First-principles data

When Er on Mg's site in MgO (Fm-3m) is calculated with DD-RSH-CAM, the distance from the Er atom to its nearest neighbour, O (charge +1) is 2.19 Å, the displacement of the Er atom from the lattice site (charge +1) is 0.00 Å, the distance from the Er atom to its nearest neighbour, O (charge 0) is 2.22 Å and the displacement of the Er atom from the lattice site (charge 0) is 0.09 Å.